formula & space group & system & functional & remark & result \\
\hline
Cd$_5$SnSe$_4$Te$_2$ & Pmm2 & using the Hg$_5$SnSe$_4$Te$_2$ cell parameters & r2SCAN meta-GGA & - & average nearest-neighbor distance 2.931 Å; ⟨d⟩ from the Cd site to its 6 NNs 2.994 Å \\
VRe & P2$_1$/m & [010], [100] shear strain component = +3% & r2SCAN meta-GGA & - & average nearest-neighbor distance 2.561 Å; minimum distance from Re to its nearest neighbors 2.561 Å; maximum first-shell bond length around rhenium 3.076 Å \\
BaV4O6 & P4/mmm & on the lattice of BaNb4O6 & r2SCAN meta-GGA & doubtful & average nearest-neighbor distance 2.080 Å; mean first-shell distance ⟨R⟩ for the V site 2.059 Å \\
ordered HfS$_{1.5}$Se$_{0.5}$ & R3m & using the Mo$_2$S$_3$Se cell parameters & r²SCAN+D3(BJ) & - & average nearest-neighbor distance 2.486 Å; ⟨d⟩ from the Hf site to its 6 NNs 2.501 Å \\
ordered Ta$_2$In$_{0.5}$Ga$_{0.5}$ & C2/m & (001) in-plane biaxial strain of +2%, no out-of-plane cell relaxation & r2SCAN meta-GGA & - & average nearest-neighbor distance 2.854 Å; minimum distance from In to its nearest neighbors 2.970 Å; maximum first-shell bond length around indium 2.998 Å \\
In$_5$CuSe$_6$S$_2$ & R3m & using the Sc$_5$CuSe$_6$S$_2$ cell parameters & r2SCAN meta-GGA & - & average nearest-neighbor distance 2.496 Å; mean first-shell distance ⟨R⟩ for the In site 2.673 Å \\
Sr$_2$BiTaO$_6$ & C2/m & using the Ba$_2$BiTaO$_6$ cell parameters & GGA-PBEsol & - & average nearest-neighbor distance 2.162 Å; ⟨d⟩ from the Sr site to its 5 NNs 2.609 Å \\
Hf$_3$Mo$_4$N$_7$ & C2/m & using the Hf$_3$V$_4$N$_7$ cell parameters & r2SCAN meta-GGA & - & average nearest-neighbor distance 2.116 Å; ⟨d⟩ from the Mo site to its 6 NNs 2.190 Å \\
CN$_6$O & Pnma & (001) in-plane biaxial strain of +2.25%, no out-of-plane cell relaxation & r²SCAN+D3(BJ) & - & average nearest-neighbor distance 1.180 Å; minimum distance from C to its nearest neighbors 1.218 Å; maximum first-shell bond length around carbon 1.218 Å \\
Hf$_4$ZnGaN$_2$ & P-6m2 & +3% uniaxial deformation along [11-20], cell otherwise fixed & r2SCAN meta-GGA & - & average nearest-neighbor distance 2.391 Å; minimum distance from N to its nearest neighbors 2.216 Å; maximum first-shell bond length around nitrogen 2.269 Å \\
ordered Zn$_{0.5}$Cd$_{0.5}$Se$_2$ & P2$_1$/c & [001], [010] shear strain component = +6.75% & HSE06 hybrid DFT & - & average nearest-neighbor distance 2.475 Å; minimum distance from Se to its nearest neighbors 2.349 Å; maximum first-shell bond length around selenium 2.849 Å \\
monoclinic Cu$_2$SiS$_3$ & - & [100], [010] shear strain component = +1.8% & HSE06 hybrid DFT & - & average nearest-neighbor distance 2.178 Å; minimum distance from Si to its nearest neighbors 2.089 Å; maximum first-shell bond length around silicon 2.237 Å \\
Zr$_4$O$_2$SbS & P-6m2 & [0001], [1-100] shear strain component = +0.75% & r2SCAN meta-GGA & - & average nearest-neighbor distance 2.422 Å; minimum distance from Sb to its nearest neighbors 2.950 Å; maximum first-shell bond length around antimony 2.974 Å \\
LuSnO & P4/nmm & using the GdSnO cell parameters & GGA-PBEsol & - & average nearest-neighbor distance 2.499 Å; ⟨d⟩ from the Lu site to its 4 NNs 2.217 Å \\
ordered GaSb$_{0.5}$P$_{0.5}$As & P3m1 & using the Ga$_2$AlPAs$_2$ cell parameters & r2SCAN meta-GGA & - & average nearest-neighbor distance 2.382 Å; ⟨d⟩ from the Sb site to its 4 NNs 2.621 Å \\
ScRh$_4$In$_3$ & R-3m & [1-100], [0001] shear strain component = +2.25% & r2SCAN meta-GGA & - & average nearest-neighbor distance 2.749 Å; minimum distance from In to its nearest neighbors 2.737 Å; maximum first-shell bond length around indium 2.812 Å \\